DFT results

[PBEsol with a finer k-mesh on r2SCAN+rVV10 geometries] wurtzite Al0.75Y0.25N(0001) capacitor with short-circuited Cu(111) electrodes, 8 cation planes thick, ordered alloy with zigzag chains of the rarer cation, fcc Cu strained to fit the film, abrupt single-domain model (remark: the same calculation in HSE06 missed its lab check): electron barrier (interface that the polarization points away from) = 1.17 eV, electron barrier (interface that the polarization points toward) = 1.26 eV, hole barrier (interface that the polarization points away from) = 1.56 eV, hole barrier (interface that the polarization points toward) = 1.47 eV
[ωB97X-D3(BJ)] gaseous Cu(OH)(Me-amd)⁺, triplet, cation of: (N,N'-dimethylacetamidinato)(hydroxo)copper (remark: a ground state's spin is unsure): zero-point energy = 3.906 eV